Calculated properties

When monoclinic ZrGa2Al6 (C2/m) is calculated with DFT-r2SCAN, the C_abs/V of a small sphere in water (400–700 nm) is 6.5 μm²/μm³ and the C_abs/V of a small sphere in water (700–1350 nm) is 2.5 μm²/μm³.

We ran DFT-r2SCAN on L12 MgAg3 and found that its C_abs/V of a small sphere in water (400–700 nm) is 30 μm²/μm³ and its C_abs/V of a small sphere in water (700–1350 nm) is 0.49 μm²/μm³.

When Sr3Ga4Al2 (P-6m2) is calculated with DFT-r2SCAN, the C_abs/V of a small sphere in water (400–700 nm) is 16 μm²/μm³ and the C_abs/V of a small sphere in water (700–1350 nm) is 5.4 μm²/μm³.

We ran DFT-r2SCAN on Sr2Cu6Al3 (R-3c) and found that its C_abs/V of a small sphere in water (400–700 nm) is 22 μm²/μm³ and its C_abs/V of a small sphere in water (700–1350 nm) is 4.1 μm²/μm³.

We ran DFT-r2SCAN on tetragonal Nb2GeSiSb2 (P-4m2) and found that its C_abs/V of a small sphere in water (400–700 nm) is 5.7 μm²/μm³ and its C_abs/V of a small sphere in water (700–1350 nm) is 2.6 μm²/μm³.

When tetragonal Y2RhPt (P4/mmm) is calculated with DFT-r2SCAN, the C_abs/V of a small sphere in water (400–700 nm) is 27 μm²/μm³ and the C_abs/V of a small sphere in water (700–1350 nm) is 6.4 μm²/μm³.

When tetragonal Zr3Ir2Zn (P4/mmm) is calculated with DFT-r2SCAN, the C_abs/V of a small sphere in water (400–700 nm) is 17 μm²/μm³ and the C_abs/V of a small sphere in water (700–1350 nm) is 4.4 μm²/μm³.

We ran DFT-r2SCAN on tetragonal Sc4CON2 (I4/mmm) and found that its C_abs/V of a small sphere in water (400–700 nm) is 11 μm²/μm³ and its C_abs/V of a small sphere in water (700–1350 nm) is 4.2 μm²/μm³.